Simulation summary

Formula & Space group & Case & Method & Remark & Result & lab value \\
\hline
CuMoO4-III & P-1 & (10-1) surface & r2SCAN & - & surface formation energy 0.64 J m⁻² & - \\
MgMo3Co4Ge4 & P-43m & - & r2SCAN+rVV10 & - & G 99 GPa; elastic modulus 253 GPa & - \\
Sn2Ge2Sb5 & P-3m1 & - & r2SCAN+rVV10 & - & formation energy from the elements 0.02 eV/atom & - \\
Y4B3 & Pmmm & spin polarization neglected & r2SCAN & - & density 4.58 g cm⁻³; cohesive energy per atom 5.37 eV/atom; total DOS at the Fermi energy 0.858 per eV per atom & - \\
BaCu2O3 & I41/amd & - & HSE06 & - & computed lowest direct bandgap 2.73 eV; bandgap calculated with spin–orbit coupling (SOC) 2.73 eV & - \\
NaLi3Sr2S4 & P4/nmm & - & r2SCAN+rVV10 & - & total magnetic moment per atom 0.00 μ_B/atom & - \\
CuMn2O3 & P-1 & - & r2SCAN+U & - & density 5.26 g cm⁻³; energy relative to competing phases 51 meV/atom & - \\
NASICON-type V2(SO4)3 & - & - & r2SCAN+U & - & G 36 GPa; elastic modulus 88 GPa & - \\
K4LiBi11Fe12O38 & F-43m & - & r2SCAN+rVV10, by a search for non-collinear orders & - & net magnetic moment (non-collinear calculation) 0.00 μB per formula unit & - \\
ZrMnNi2Ga2 & P-3m1 & - & r2SCAN & - & density 7.52 g cm⁻³; energy relative to competing phases 79 meV/atom; cohesive energy per atom 4.43 eV/atom; total DOS at the Fermi energy 0.43 per eV per atom & - \\
ZrMo2O5 & C2/c & - & r2SCAN & - & maximum atomic magnetic moment μ_max 0.77 μB; magnetic polarization J 0.00 T; energy by which FM order is favored over the best competing order -29 meV per magnetic atom & - \\
SbB2CO6 & P21/c & - & r2SCAN+rVV10 & - & total magnetic moment per atom 0.00 μ_B/atom & - \\
(NO2)2Zr4(NO3)(PO4)2(OH)F10 & P1 & - & HSEsol & - & total magnetic moment per atom 0.00 μ_B/atom & - \\
GdLuO3 & Pnma & - & r2SCAN & - & G 74 GPa; elastic modulus 192 GPa & - \\
CrOsO4 & I41md & - & r2SCAN+U & - & mean atomic volume 10.4 A^3/atom & - \\
SrI2 & Fm-3m & - & the relaxation of a second structure type (r2SCAN) & - & computed Kohn–Sham gap change on transformation to the rutile phase 0.69 eV; volumetric change ΔV/V on conversion to the rutile-type polymorph 13.7 % & - \\
Y3Ni6N & C2/m & - & r2SCAN & - & formation energy from the elements -0.58 eV/atom & - \\
BN & P63mc & - & HSE06+D3 & - & computed energy band gap 6.97 eV & BN (hexagonal, P63/mmc): band gap = 5.95 eV (single crystal, direct) \\
PdRuMoO6 & Pnnn & - & r2SCAN & the magnetic order is undecided & maximum atomic magnetic moment μ_max 0.90 μB; magnetic polarization J 0.00 T; magnitude of the spin polarization at the Fermi level 0.00 %; energy by which FM order is favored over the best competing order -1 meV per magnetic atom & - \\
SnMoO3 & P-1 & - & r2SCAN+rVV10 & - & density 5.85 g cm⁻³; energy relative to competing phases 90 meV/atom; cohesive energy per atom 5.39 eV/atom & - \\
BiSc3Te6 & P21/m & - & a learned potential, on a structure that the potential relaxed and DFT didn't & - & volume after relaxation with a machine-learning interatomic potential instead of DFT 30.86 A^3/atom; ΔE_f with both energy and relaxation from an ML potential instead of DFT -1.076 eV/atom; ML-potential decomposition energy (negative if stable, structure relaxed by the potential and not by DFT) 31 meV/atom & - \\
NiCoSnS4 & P4/nmm & - & r2SCAN+rVV10 & - & formation energy from the elements -0.20 eV/atom & - \\
BaMn2Cu3GeAs2 & P4mm & - & r2SCAN & - & formation energy from the elements -0.44 eV/atom & - \\
FeVO4 & Cc & - & r2SCAN+U & - & energy by which FM order is favored over the best competing order -110 meV per magnetic atom & - \\
Cu5Cr2TiO8 & C2/m & - & r2SCAN+U & the magnetic order is undecided & maximum atomic magnetic moment μ_max 2.37 μB; magnetic polarization J 0.32 T; energy by which FM order is favored over the best competing order -40 meV per magnetic atom & - \\
Fe11Si5 & Pm-3m & - & r2SCAN & the magnetic order is undecided & total magnetic moment per atom 0.99 μ_B/atom & - \\
Cu3SiTe & P2/c & - & r2SCAN & - & formation energy from the elements -0.06 eV/atom & - \\
Zr3Ag2B4(0001) surface & R-3m & - & r2SCAN & - & surface formation energy 0.79 J m⁻² & - \\
AgTaSb2Te6 & P-3 & - & r2SCAN+rVV10 & - & density 7.24 g cm⁻³; energy relative to competing phases 47 meV/atom; cohesive energy per atom 3.38 eV/atom; total DOS at the Fermi energy 0.52 per eV per atom & - \\
Fe3V2O8 & Cmce & - & r2SCAN+U & - & G 48 GPa; elastic modulus 126 GPa & - \\
LuSc2Co4Pd2In3 & Immm & - & r2SCAN & - & density 8.86 g cm⁻³; cohesive energy per atom 4.33 eV/atom; total DOS at the Fermi energy 0.323 per eV per atom & - \\
CuSnO3 & P63/mmc & - & r2SCAN+U & - & formation energy from the elements -1.21 eV/atom & - \\